Simulation summary

Compound	Space group	Theory	CIELAB lightness L*	CIE 1976 a* coordinate	b*	CIE 1976 a,b chroma
Ti6IrN4	Cmcm	DFT (r2SCAN)	78	-1	3	3
Al2Pd5Ge	Pbam, no. 55	DFT (r2SCAN)	78	-1	6	6
Ir2La4Se	R-3m, no. 166	r²SCAN+rVV10	61	5	-10	11
In4ZnHf5	P4/mmm, no. 123	DFT (r2SCAN)	75	0.00	3	3
Au3Ag4	Immm, no. 71	DFT (r2SCAN)	95	-10	35	36
AgY5S4	C2/m, no. 12	DFT (r2SCAN)	79	0.00	14	14
Y2ZrPd5Al2	P4/mbm	DFT (r2SCAN)	74	6	13	14
RhNi3La4	Pmm2, no. 25	DFT (r2SCAN)	80	-1	3	3
NiMoWB2	Imm2, no. 44	DFT (r2SCAN)	78	0.00	4	4
GaInAuLa	F-43m, no. 216	DFT (r2SCAN)	85	0.00	13	13
Zn4Cu4Sr	I4/m, no. 87	DFT (r2SCAN)	87	-1	10	10
ordered Ba0.75Ca0.25Al2	R3m, no. 160	DFT (r2SCAN)	81	1	1	2
In4Rh2Ru	I4/mmm, no. 139	DFT (r2SCAN)	79	0.00	9	9
AlIn2Y	P4/mmm, no. 123	DFT (r2SCAN)	88	-3	2	4
Ga4In2Ca3	C2/m, no. 12	DFT (r2SCAN)	81	0.00	0.00	0.00
Ti2TaSe6	P-31m	r²SCAN+rVV10	66	7	17	18
Sc2PBr2	P-3m1, no. 164	r²SCAN+rVV10	57	-11	8	14
In4AuPd	P4/mmm, no. 123	DFT (r2SCAN)	83	0.00	-11	11
ZnPt2PdMg2Sc2	P-4m2, no. 115	DFT (r2SCAN)	78	11	17	20
Cu5As	Cmme, no. 67	DFT (r2SCAN)	85	0.00	4	4
SnTiCu2	Pmmn, no. 59	DFT (r2SCAN)	72	4	4	6
Co3V	Pm-3m, no. 221	DFT (r2SCAN)	85	3	0.00	3
BiPd2Y	Fm-3m, no. 225	DFT (r2SCAN)	78	7	20	21
CuIr2La4	C2/m, no. 12	DFT (r2SCAN)	73	4	7	8